Computed values

crystal  system  method  remark  result
breakdown of Ti(NH)I₄ already adsorbed on N/Ti-terminated TiN(100) into TiI₄* and NH*  -  r²SCAN+rVV10//rev-vdW-DF2  the same calculation in rev-vdW-DF2 missed its lab check; the saddle has no imaginary mode on a rigid slab  barrier height from the adsorbed reactant to the transition state 2.23 eV
amorphous In-Ga-Zn-O (In:Ga:Zn = 2:1:3)  In atom (neighbours O at 2.07, 2.10, 2.20, 2.26 and 2.31 Å; nearest metal Zn at 3.18 Å; 5.22 Å from the defect) at an O vacancy (charge +1; the missing O was bonded to 1 Ga and 3 Zn; nearest metals Ga at 1.8 Å, Zn at 1.9 Å, Zn at 2.4 Å, Zn at 2.4 Å and Zn at 3.3 Å)  HSE06 on r²SCAN geometries  a learned potential made the glass; it may ionize in a larger cell; this form is never the stable one in HSE06  integrated s spin density within the atom's PAW sphere 0.002 electrons; p-projected spin density integrated over the atomic PAW sphere 0.001 electrons; n_d↑ − n_d↓ in the atom's PAW sphere 0.000 electrons
amorphous In-Ga-Zn oxide (In:Ga:Zn = 1:2:1)  O atom (bonded to 2 In, 1 Ga and 1 Zn; to 2 In and 1 Ga without the defect; 3.14 Å from the defect) at interstitial H (charge -1; as H on metal; nearest metals Zn at 1.6 Å, Ga at 1.8 Å, In at 3.1 Å, Ga at 3.2 Å and Ga at 3.2 Å)  LAK on r²SCAN geometries  such values missed their lab check; a learned potential made the glass; usually not the lowest form at this charge; the sign means little, as η is near 1  nuclear quadrupole coupling constant C_Q of ¹⁷O -3.21 MHz
bare Pt(111)  O atom (in ClMoO2; bonded to Mo, and to Pt of the surface) of the adsorbed product of the step MoO2Cl2 → MoO2Cl* + Cl*, coverage 0.94 per nm²  PBEsol ΔSCF on r²SCAN+rVV10 geometries  its lab check passed, but had no case like this; the program warned about the relaxation's electronic state; the product may have lower forms  Fermi-referenced O 1s XPS binding energy calibrated to a single measured peak 529.99 eV